| crystal | symmetry | method | remark | result |
|---|---|---|---|---|
| CsIrSe2 | P63/mmc | PBEsol | - | direction-averaged hole mass mh (harmonic mean) 0.685 m0; G_VRH 34.99 GPa; aggregate Young's modulus Y (VRH) 88.61 GPa; C11 134.3 GPa; C12 51.39 GPa |
| Li2CaPbBr6 | R3 | r2SCAN | - | a-axis length 7.187 Å; unit cell dimension c 19.43 Å; mass density 4.246 g/cm³; mean NN distance 2.743 Å; average nearest-neighbor distance around Li (CN = 6) 2.795 Å |
| PbCdSe2 | R-3m | LDA | doubtful: it includes the strain energy of another functional's geometry | E_form -0.46 eV/atom |
| Be2ZnCdSe4 | I-4 | r²SCAN+D4 | - | electron effective mass m* 0.20 m0 |